| Crystal | Space group | System | Method | Result |
|---|---|---|---|---|
| MnGaGe | P4/nmm | - | DFT (PBEsol) | average DOS within approximately ±0.4 eV of the Fermi level 0.589 states/eV per atom; spin polarization near E_F -41.73 %; modulus of rigidity (Hill average) 61.83 GPa; Hill-averaged Young's modulus 160.2 GPa; elastic stiffness coefficient c11 176.4 GPa; elastic stiffness coefficient c12 128.3 GPa |
| PtPS | P213 | Se incorporated on the S sublattice, on 1 of 16 sublattice sites | DFT (r2SCAN) | average DOS within approximately ±0.4 eV of the Fermi level 0.455 states/eV per atom |